DFT results

We ran transition-state theory on optB88-vdW//r²SCAN+rVV10 on the reaction O-H* + SiMe(NMe2)3 → O-SiMe(NMe2)2* + HNMe2 (SiMe(NMe2)3 = tris(dimethylamino)(methyl)silane) on methylated a-SiO₂ (SiOCH model) with 2.8 Si-CH₃ and 1.4 OH per nm² (1.45 nm² supercell, gas pressure 10 Pa) (remark: r2SCAN+rVV10 missed its lab check on sticking probabilities; one patch of a glass that a learned potential made; the slab may have a lower form) and found that its log10 of the net rate per site in s⁻¹, ignoring competing reactions (150 °C) is 0.9, its log10 of the net rate per site in s⁻¹, ignoring competing reactions (250 °C) is 0.0, its log10 of the net rate per site in s⁻¹, ignoring competing reactions (350 °C) is -0.6 and its log10 of the net rate per site in s⁻¹, ignoring competing reactions (450 °C) is -1.0.

We ran transition-state theory on rev-vdW-DF2//r²SCAN+rVV10 on the reaction CoCp(CO)2 → C7H4CoO2* + H* (by C-H scission; CoCp(CO)2 = dicarbonyl(cyclopentadienyl)cobalt) at a full inhibitor layer of butanethiol (bound by BuSH → C4H9S* + ½ H2; 5.7 per nm²), less one molecule per cell, on clean ruthenium (0001) surface (1.57 nm² supercell, gas pressure 10 Pa) (remark: not checked against measurements; assumes that the H is carried off; with estimated vibrations) and found that its log10 of the net rate per site in s⁻¹, ignoring competing reactions (150 °C) is -6.2, its log10 of the net rate per site in s⁻¹, ignoring competing reactions (250 °C) is -5.3 and its log10 of the net rate per site in s⁻¹, ignoring competing reactions (350 °C) is -4.7.

We ran transition-state theory on r²SCAN+rVV10 on the reaction O-[C4H12NSi]* + Hf(NMe2)4 → O-Hf(NMe2)3* + [C4H12NSi]NMe2 (Hf(NMe2)4 = tetrakis(dimethylamido)hafnium) at a full inhibitor layer of bis(dimethylamino)dimethylsilane (bound by SiMe2(NMe2)2 + H* → SiC4H12N* + C2H7N; 2.0 per nm²) on β-Si₃N₄(0001) with mixed OH/NH termination (6.0 and 6.0 groups per nm², respectively) (1.50 nm² supercell, gas pressure 10 Pa) (remark: not checked against measurements; from a constrained structure, not a true saddle; the final products' energy is unknown; the slab has a lower form; with estimated vibrations) and found that its log10 of the net rate per site in s⁻¹, ignoring competing reactions (150 °C) is -37.6, its log10 of the net rate per site in s⁻¹, ignoring competing reactions (250 °C) is -31.0 and its log10 of the net rate per site in s⁻¹, ignoring competing reactions (350 °C) is -26.5.

We ran transition-state theory on rev-vdW-DF2//r²SCAN+rVV10 on the reaction [CHO2]* + MoO2Cl2 → Cl* + [CHO2]MoO2Cl* at a full inhibitor layer of HCOOH (bound by HCOOH + OH* → CHO2* + H2O; 4.5 per nm²) on amorphous Al2O3 with 7.2 OH per nm² (1.11 nm² cell, gas at 10 Pa) (remark: not checked against measurements; an unconfirmed saddle; one patch of a glass that a learned potential made; other bonds change too; the product can fall back, so it assumes a further step that takes 1 s; the slab has a lower form; with estimated vibrations) and found that its log10 of the net rate per site in s⁻¹, ignoring competing reactions (250 °C) is -11.0, its log10 of the net rate per site in s⁻¹, ignoring competing reactions (400 °C) is -11.7 and its log10 of the net rate per site in s⁻¹, ignoring competing reactions (550 °C) is -12.1.

We ran transition-state theory on optB88-vdW//r²SCAN+rVV10 on the reaction Ta(NMe2)5 → Ta(NMe2)4* + NMe2* (Ta(NMe2)5 = pentakis(dimethylamido)tantalum) at a full inhibitor layer of bis(dimethylamino)dimethylsilane (bound by SiMe2(NMe2)2 → SiC4H12N* + C2H6N*; 1.3 per nm²) on bare W(110) (1.48 nm² cell, gas at 10 Pa) (remark: not checked against measurements; a product has no bond to the surface, and might desorb; the inhibitors move aside, over an unknown barrier; with estimated vibrations) and found that its log10 of the net rate per site in s⁻¹, ignoring competing reactions (150 °C) is -34.4, its log10 of the net rate per site in s⁻¹, ignoring competing reactions (250 °C) is -29.0 and its log10 of the net rate per site in s⁻¹, ignoring competing reactions (350 °C) is -25.3.